## Ni5IrFe2 in I4/mmm, at p = 8 GPa
PBE results
net spin moment: 1.2 μB per atom

## FeMg3F8 in Cmmm
TPSS results
net spin moment: 0.3 μB per atom

## Ni in Fm-3m
r2SCAN results
net spin moment: 0.7 μB per atom
experiment: saturation moment per atom 0.6 μB (fcc)

## Cu2SiO4 in I41/amd, (001) plane strained biaxially by +2.4%
LDA results
net spin moment: 0.0 μB per atom

## Ca2CrReO6 in Fm-3m, on the lattice of Sr2CrReO6
revTPSS results
remark: doubtful
net spin moment: 0.1 μB per atom

## GaFe3Zr2 in P63/mmc
PBE results
net spin moment: 0.6 μB per atom

## MnV in P-6m2
PBE results
net spin moment: 0.7 μB per atom

## Cu3Mn in Pmmm, on the lattice of Cu3Zn
PBE results
net spin moment: 0.9 μB per atom